First-principles data

[r²SCAN] monoclinic ordered Ga0.25Al0.75Sb (Pm, No. 6), neutral Al vacancy (site 1 of 3), 32-atom cell, chemical potentials of the pure elements: defect formation energy = 2.98 eV
[r²SCAN] tetragonal MnRh3Zn4 (P4/mmm, No. 123), neutral Mn vacancy, 32-atom cell, chemical potentials of the pure elements: defect formation energy = 0.79 eV
[PBEsol] hexagonal Co3Zn (P-6m2, No. 187), neutral Co vacancy (next to 9 Co and 3 Zn), in the zinc-rich limit, using a cell of 36 atoms: defect formation energy = 1.85 eV
[TM] monoclinic ordered TaWS1.5Se2.5 (Pm, No. 6), neutral W vacancy (next to 1 S and 5 Se), 24-atom cell, chemical potentials of the pure elements (remark: doubtful: it includes the strain energy of another functional's geometry): defect formation energy = 4.81 eV
[HSE06] rhombohedral Al4N2PAs (R3m, No. 160), neutral P antisite on the As site, 32-atom cell, chemical potentials of the pure elements (remark: doubtful: it includes the strain energy of another functional's geometry): defect formation energy = -0.62 eV
[PBEsol] hexagonal NbMoCo4 (P-6m2, No. 187), neutral Nb vacancy, 36-atom cell, chemical potentials of the pure elements (remark: doubtful: the cells may be in different spin or electronic states, so their differences needn't come from the stated change): defect formation energy = 3.56 eV
[TPSS] triclinic ordered Sn0.125Ge0.3125Si0.5625 (P1, No. 1), neutral Sn vacancy (next to 1 Ge and 3 Si), 32-atom cell, chemical potentials of the pure elements (remark: doubtful: it includes the strain energy of another functional's geometry): defect formation energy = 1.25 eV
[HSE06] tetragonal Hf2PtAl2 (P4/mbm, No. 127), neutral Hf antisite on the Pt site, 40-atom cell, chemical potentials of the pure elements (remark: doubtful: it includes the strain energy of another functional's geometry): defect formation energy = 5.22 eV
[HSE06] Pt4AuCu (P4/mmm), neutral Cu vacancy, 24-atom cell, from the pure elements (remark: doubtful: it includes the strain energy of another functional's geometry): defect formation energy = 1.82 eV
[PET-OMat-S+D3(BJ) (machine-learned potential)] trigonal Hf3PtSe8 (P-3m1, No. 164), neutral Pt vacancy, 48-atom cell, chemical potentials of the pure elements: defect formation energy = 3.31 eV
[SevenNet-0 (machine-learned potential)] cubic IrRhZnSi (F-43m, No. 216), neutral Si antisite on the Ir site, 64-atom cell, chemical potentials of the pure elements: defect formation energy = 1.28 eV
[PBEsol] hexagonal Sr2NiCuAs2 (P-6m2, No. 187), neutral Cu vacancy, 24-atom cell, chemical potentials of the pure elements: defect formation energy = 0.71 eV
[r2SCAN+rVV10] In4Sn5 (I4/mmm), neutral Sn vacancy (next to 8 In and 4 Sn), 27-atom cell, In-rich: defect formation energy = 0.31 eV
[r²SCAN] tetragonal SrLa2Ag (P4mm, No. 99), neutral La vacancy (next to 4 Ag, 8 La and 1 Sr), 32-atom cell, chemical potentials of the pure elements: defect formation energy = 1.29 eV
[PBEsol] hexagonal BaPdP (P-6m2, No. 187), neutral Pd vacancy, 24-atom cell, chemical potentials of the pure elements: defect formation energy = 1.40 eV
[HSE06] Cd3ZnSe3Te (Pmm2), neutral Zn vacancy, 32-atom cell, from the pure elements (remark: doubtful: it includes the strain energy of another functional's geometry): defect formation energy = 3.69 eV
[HSE06] rhombohedral Sc4Pt2AgZn (R-3m, No. 166), neutral Zn vacancy, 32-atom cell, chemical potentials of the pure elements (remark: doubtful: it includes the strain energy of another functional's geometry): defect formation energy = 0.79 eV
[PET-OMat-S (machine-learned potential)] tetragonal MgGa6Al (P4/mmm, No. 123), neutral Mg vacancy, 32-atom cell, chemical potentials of the pure elements: defect formation energy = 0.57 eV
[r²SCAN] trigonal Ba3YFe2O9 (P-3m1, No. 164), neutral Ba vacancy (site 2 of 2), 30-atom cell, chemical potentials of the pure elements (remark: doubtful): defect formation energy = 8.59 eV
[PET-OMat-S (machine-learned potential)] Nb2Ru3Ni3Al4 (P1), neutral Ni-on-Ru antisite (site 2 of 3), 36-atom cell, from the pure elements: defect formation energy = 0.57 eV
[optB88-vdW] monoclinic RuPtO4 (P21/c, No. 14), neutral O vacancy (next to 2 Pt and 1 Ru), 24-atom cell, chemical potentials of the pure elements (remark: doubtful: it includes the strain energy of another functional's geometry): defect formation energy = 2.63 eV
[PBEsol] Y8Sb3PTe4 (R-3m), neutral Y vacancy (next to 1 P, 2 Sb and 3 Te), 32-atom cell, from the pure elements: defect formation energy = 2.38 eV
[r²SCAN] SrNbO3 (R-3c), neutral Sr vacancy, 40-atom cell, from the pure elements (remark: doubtful): defect formation energy = 2.05 eV
[PBEsol] CsGaP (Immm), neutral Cs vacancy, 30-atom cell, from the pure elements: defect formation energy = 1.84 eV